DFT results

Ru on Hf's site in HfO2 in Pca21 was studied in r²SCAN with HSE06 band edges (remark: less sure for a partly filled d or f shell; a charge may not be stable; the carriers may be the host's own; the host's gap may be too narrow), where its transition level above valence band (+3/+2) equals 0.29 eV and its transition level below conduction band (+3/+2) equals 5.80 eV.
Within DD-RSH-CAM + a hydrogenic model with r²SCAN's band mass, the point defect Cu(i) in diamond-cubic Ge (remark: an unsure finite-size correction; a lower state may be missing; spin-orbit coupling matters here, and is left out; too shallow, from the light mass at Γ; less sure for a partly filled d or f shell; this method missed its lab check) is found to have a transition level above valence band (+1/0) of 0.71 eV and a transition level below conduction band (+1/0) of 0.00 eV. Experiment gives Ge (Fd-3m) a defect level above the valence band of 0.23 eV (single crystal, for Cu, interstitial, deep donor, DLTS).
A H(i)-B(C) pair in C in #227 (charge-state-specific ground-state geometry) was studied in HSE06 (remark: the pair may not be bound), where its transition level above valence band (0/-1) equals 4.32 eV, its pressure coefficient of the transition level's height above the valence band (0/-1) equals 15 meV/GPa and its pressure coefficient of the transition level's depth below the conduction band (0/-1) equals -10 meV/GPa.
Within dielectric-dependent range-separated hybrid r²SCAN, Sb_W point defect in suspended monolayer 2H-WS2 (remark: such values missed their lab check) is found to have a transition level above valence band (-1/-2) of 3.02 eV, a transition level below conduction band (-1/-2) of -0.09 eV and a transition level relative to the vacuum level (-1/-2) of -3.42 eV.
The point defect P(Zr) in monoclinic O2Zr in #14 was studied in HSE06 (remark: the host's gap may be too narrow; this method missed its lab check), where its transition level above valence band (+1/-1) equals 3.30 eV and its transition level below conduction band (+1/-1) equals 1.97 eV.
Within r²SCAN with HSE06 band edges, Co on Be's site in wurtzite BeO in P63mc (remark: less sure for a partly filled d or f shell; the carriers may be the host's own; a charge may not be stable; the host's gap may be too narrow; this method missed its lab check) is found to have a transition level above valence band (+2/+1) of 0.57 eV and a transition level below conduction band (+2/+1) of 8.99 eV.
Within r2SCAN, the point defect Pd(Ga) in wurtzite GaN in #186 (total spin moment of 2 μB in the -1 charge state and 1 μB in the -2 charge state) (remark: one charge would lose its carrier to a band; this method missed its lab check) is found to have a transition level above valence band (-1/-2) of 2.53 eV and a transition level below conduction band (-1/-2) of -0.17 eV.
A V(N)-C(Si) pair in β-N4Si3 (charge-state-specific ground-state geometry) was studied in HSE06 (remark: not checked against measurements), where its transition level above valence band (+3/+1) equals 0.78 eV, its pressure coefficient of the transition level's height above the valence band (+3/+1) equals -27 meV/GPa and its pressure coefficient of the transition level's depth below the conduction band (+3/+1) equals 40 meV/GPa.
Within HSE06, germanium adatom on a free-standing trigonal-prismatic (2H) WSe2 monolayer (remark: such values missed their lab check) is found to have a transition level above valence band (0/-1) of 2.37 eV, a transition level below conduction band (0/-1) of -0.29 eV and a transition level relative to the vacuum level (0/-1) of -3.10 eV.
The point defect B(i) in 2H-MoS2 was studied in r²SCAN+rVV10 with HSE06 band edges (remark: a lower state may be missing; a charge may not be stable), where its transition level above valence band (+3/+2) equals 0.12 eV, its transition level below conduction band (+3/+2) equals 1.36 eV, its transition level above valence band (+2/+1) equals 0.13 eV, its transition level below conduction band (+2/+1) equals 1.35 eV, its transition level above valence band (-1/-2) equals 1.43 eV and its transition level below conduction band (-1/-2) equals 0.05 eV.
A vacancy of O next to interstitial H in ZrSiO4 in I41/amd (in its lowest form at each charge) was studied in DD-r²SCAN (remark: not checked against measurements), where its transition level above valence band (-2/-3) equals 7.05 eV, its pressure coefficient of the transition level's height above the valence band (-2/-3) equals 21 meV/GPa and its pressure coefficient of the transition level's depth below the conduction band (-2/-3) equals 6 meV/GPa.
Within DD-r²SCAN, interstitial Fe next to interstitial H in diamond cubic Si in Fd-3m (net spin 2 μB at charge +1 and 3 μB at charge 0, in a metastable form at charge +1) is found to have a transition level above valence band (+1/0) of 0.20 eV and a transition level below conduction band (+1/0) of 0.95 eV.
Within r2SCAN, Mn on Si's site in zinc-blende SiGe in F-43m (an ordered alloy, in its lowest form at each charge) (remark: not checked against measurements) is found to have a transition level above valence band (0/-1) of 0.32 eV, a pressure coefficient of the transition level's height above the valence band (0/-1) of 5 meV/GPa and a pressure coefficient of the transition level's depth below the conduction band (0/-1) of -23 meV/GPa.
P on Se's site in 2H-MoSe2 in P63/mmc was studied in r²SCAN+rVV10 with HSE06 band edges (remark: may be too deep; only probably shallow; this method missed its lab check), where its transition level above valence band (0/-1) equals 0.10 eV and its transition level below conduction band (0/-1) equals 1.30 eV.
Within HSE06, the point defect La(Ti) in tausonite (O3SrTi) (remark: less sure for a partly filled d or f shell; the host's gap is unsure; not checked against measurements) is found to have a transition level above valence band (+1/-1) of 0.96 eV and a transition level below conduction band (+1/-1) of 2.37 eV.
interstitial O in non-crystalline In-Ga oxide of metal ratio In:Ga = 3:1 (local structure when q = 0: peroxide unit, one O bound to Ga/In/In at 1.90/2.24/2.45 Å, the other to In/In at 2.18/2.28 Å) was studied in HSE06 (remark: a learned potential made the glass; not checked against measurements, and a related check on crystals missed; one site in one model), where its transition level above valence band (0/-2) equals 1.72 eV.
Within r2SCAN, the point defect Pt(Ga) in β-Ga2O3 in #12 (charge-state-specific ground-state geometry) (remark: not checked against measurements) is found to have a transition level above valence band (+1/0) of 2.73 eV, a pressure coefficient of the transition level's height above the valence band (+1/0) of 21 meV/GPa and a pressure coefficient of the transition level's depth below the conduction band (+1/0) of 24 meV/GPa.
The point defect Si(F) in rutile F2Mg in #136 was studied in G0W0@r²SCAN + r²SCAN relaxation energies (remark: a charge may not be stable; an unsure finite-size correction; the host's gap may be too narrow; not converged with the cell's size; not checked against measurements), where its transition level above valence band (-2/-3) equals 11.43 eV.
Within HSE06, the point defect Ni(Si) in 4H-CSi (at a hexagonal (h) Si lattice site, total spin moment 1 μB in the +1 charge state and 2 μB in the 0 charge state) is found to have a transition level above valence band (+1/0) of 0.40 eV and a transition level below conduction band (+1/0) of 2.74 eV.
Si on Hf's site in HfZrO4 in Pc (an ordered alloy, in its lowest form at each charge) was studied in DD-r²SCAN (remark: not checked against measurements), where its transition level above valence band (0/-1) equals 5.25 eV, its pressure coefficient of the transition level's height above the valence band (0/-1) equals -19 meV/GPa and its pressure coefficient of the transition level's depth below the conduction band (0/-1) equals 33 meV/GPa.
The point defect V(N) in N2OSi2 in #36 (total spin moment of 0 μB in the +1 charge state and 1 μB in the 0 charge state) was studied in HSE06 (remark: the same atoms are lower as another defect), where its transition level above valence band (+1/0) equals 2.99 eV and its transition level below conduction band (+1/0) equals 3.61 eV.
O on an inner site of N in free-standing monolayer MoSi2N4 was studied in r²SCAN+rVV10 (remark: depends on the cell's size; the carrier is lower when delocalised; such values missed their lab check), where its transition level above valence band (0/-1) equals 2.31 eV, its transition level below conduction band (0/-1) equals -0.40 eV and its transition level relative to the vacuum level (0/-1) equals -3.17 eV.
Interstitial P in ScAl7N8 in Cm (an ordered alloy) was studied in r²SCAN with HSE06 band edges (remark: a lower state may be missing; the guest may have taken a host atom's site; an unsure finite-size correction; the host's gap may be too narrow), where its transition level above valence band (+5/+3) equals 1.31 eV and its transition level below conduction band (+5/+3) equals 4.03 eV.
Within r²SCAN with HSE06 band edges, the point defect C(i) in CaF2 in #225 (remark: a lower state may be missing; an unsure finite-size correction; the host's gap may be too narrow) is found to have a transition level above valence band (-2/-3) of 8.74 eV and a transition level below conduction band (-2/-3) of 0.70 eV.